Computed values

Nb2Lu2S3O5 (P1, no. 1) by r²SCAN -> density ρ 6.293 g/cc, mean nearest-neighbour distance 2.083 Å, unit cell dimension a 5.354 Å, b 6.022 Å, unit-cell edge length c 6.505 Å, mean nearest-neighbour distance of O 1.929 Å